ordered MgS0.8Te0.2 (#119) by r2SCAN -> electron band mass 0.31 m_e